First-principles data

r2SCAN on HSE06 geometries predicts that aluminum-site technetium (Tc_{Al}) in AlN (charge +2, spin 1, about C3v symmetry, nucleus: Al with 4 N at 1.86 to 1.97 Å, 3.07 Å from the atom with the most spin, mean of 3 alike) (remark: the isotropic part lacks core polarization) has an isotropic ²⁷Al hyperfine coupling a of 13.2 MHz and an axial ²⁷Al hyperfine coupling b (A∥ = a + 2b) of 1.50 MHz.
PBEsol on HSE06 geometries gives aluminum-site lithium (Li_{Al}) in sapphire (Al2O3) (charge -1, spin 1/2, about C1 symmetry, nucleus: Al with 6 O at 1.86 to 2.01 Å, 2.01 Å from the atom with the most spin) (remark: the isotropic part lacks core polarization) an isotropic ²⁷Al hyperfine coupling a of -10.3 MHz and an axial ²⁷Al hyperfine coupling b (A∥ = a + 2b) of 0.45 MHz.